SnGe5 in P21, No. 4 by vdW-DF3-opt1 → calculated HOMO-LUMO energy gap ΔEHL 0.145 eV
Mg2BeCd3Te6 in P3m1, Sb substituting for Te (site 3 of 6), 16.7% Sb by revTPSS (remark: doubtful) → calculated widest band gap in the vicinity of the Fermi level 0.484 eV
Al2Ta3C in P4132, No. 213, F substitutional on C, sublattice concentration 1/4 by HSE06 (remark: doubtful: it includes the strain energy of another functional's geometry) → energy of substitution 1.0 eV
nickel(IV) oxide in P63mc, No. 186, sheet, thickness of 4 layers by r2SCAN+rVV10 → electron band mass 0.80 m_e
Zn2Au2LaMg (10-10) in P-3m1, No. 164, 7.8-Å-thick slab by AM05 → WF 3.2 eV
Ag4Cu3 in I4mm by r²SCAN → electronic density of states near the Fermi level (within about 0.4 eV) 0.272 states/eV per atom
ordered ZrIn0.5Al0.5 in Pmmm, No. 47 by PET-OMat-S (machine-learned potential) → formation energy from the elements -0.4 eV/atom
UOs3B2 in P6/mmm, Ir substituting for Os, 16.7% Ir by optB86b-vdW → electronic density of states near the Fermi level (within about 0.4 eV) 0.756 states/eV per atom, electron spin polarization in an energy window around EF 29.28 %, total magnetization of the cell 2.353 Bohr magnetons, largest single-site spin moment (m_max) 1.348 Bohr magnetons
Sr3Al2SnO9 in P-3m1 by r²SCAN → electronic density of states near the Fermi level (within about 0.4 eV) 0.569 states/eV per atom
SrPdCuGe2 in I-4m2 by BEEF-vdW → electronic density of states near the Fermi level (within about 0.2 eV) 0.477 states/eV per atom
InMnCsCl6 in P312, No. 149 by vdW-DF2 → net magnetic moment μ 0.6 Bohr magnetons per atom
SnLaMg2Ge, (100) film, thickness of about 9 Å, with substitution of the outermost Mg by Cd by PBEsol → WF 3.3 eV
MgPb6S7 in C2/m by MS0 → electron band mass 0.23 m_e
TiScO in P4/nmm, No. 129, Sn substitutional on Ti, sublattice concentration 1/8 by mBEEF → electronic density of states near the Fermi level (within about 0.4 eV) 0.626 states/eV per atom
CrIrSc2O8 in Cmmm, No. 65 by rSCAN (remark: doubtful: it includes the strain energy of another functional's geometry) → formation energy from the elements -2.3 eV/atom
AuMgBa (101) in P4/nmm, No. 129, 7.9-Å-thick slab by PBEsol → electronic density of states near the Fermi level (within about 0.2 eV) 0.705 states/eV per atom
ordered Ba0.5Sr0.5Au2 in P6/mmm, No. 191 by TASK → electronic density of states near the Fermi level (within about 0.2 eV) 0.254 states/eV per atom
Cu6TaTi2 in P6/mmm, No. 191, Li substitutional on Cu, with 5.56% lithium by r²SCAN → cell length a 7.328 Å, c lattice constant 2.557 Å, mean dopant-site bond length (CN = 11) 2.647 Å, ΔV/V (per-atom volumes) 0.344 %
eta-trimanganese dinitride (110) in I4/mmm, No. 139, 4.0-Å-thick slab by HSE06 (remark: not the ground state) → WF 4.0 eV
PtHf6Se2 (10-10) in P-62m, No. 189, 19.2-Å-thick slab by HISS → WF 3.9 eV
perovskite zinc metagermanate in Pnma, No. 62, Co substitutional on Ge, sublattice concentration 1/8 by vdW-DF-cx (remark: doubtful: it includes the strain energy of another functional's geometry) → energy of substitution 2.5 eV
ordered NbW0.5Mo1.5 (010) in Cmmm, No. 65, 6.7-Å-thick slab by HSE06 → calculated E_gap 0.0 eV
wurtzite-stannite HgCu2GeS4 in Pmn21, No. 31, Sn substitutional on Ge, sublattice concentration 1/4 by PBEsol → calculated HOMO-LUMO energy gap ΔEHL 0.000 eV
Fe4NbB2 in Cmmm, No. 65 by PBEsol → cell length a 3.355 Å, unit-cell edge length b 11.99 Å, c lattice constant 3.349 Å, mass per unit volume 8.331 g/cm³, average distance from each atom to its closest neighbor 2.081 Å, minimum distance between any two atoms 1.776 Å
Al4Ti2Sc in I4/mmm, No. 139, neutral Ti monovacancy, supercell size: 28 atoms, reference: pure elements by MACE-MPA-0 (machine-learned potential) → ΔEf 2.2 eV
Pt3Ag2 in P1 by HSE12 → electronic density of states near the Fermi level (within about 0.4 eV) 0.496 states/eV per atom
Cs2RbK2CuSb2 in R-3m, neutral Cu vacancy, 32-atom cell by revPBE0 (remark: doubtful) → calculated widest band gap in the vicinity of the Fermi level 1.333 eV, calculated HOMO-LUMO energy gap ΔEHL 1.333 eV
BaCF in C2/m, No. 12, B substitutional on C, sublattice concentration 1/8 by HLE17 → total magnetization of the cell 0.998 Bohr magnetons, largest single-site spin moment (m_max) 0.517 Bohr magnetons
ordered Sn0.5Ge0.5O2 (001) in C2/m, No. 12, 22.3-Å-thick slab by r²SCAN → surface formation energy 0.6 J/m^2
BiYO2I2 in P4mm, No. 99, sheet, thickness of 2 layers by rVV10 (remark: doubtful) → EA 4.8 eV
AuKC2 in P4/mmm, No. 123 by HSE06 → volume per atom 24 Å^3/atom
trinickel boride in P1, No. 1, Cu substitutional on Ni (next to 3 B and 10 Ni), sublattice concentration 1/24 by LDA → electronic density of states near the Fermi level (within about 0.4 eV) 0.823 states/eV per atom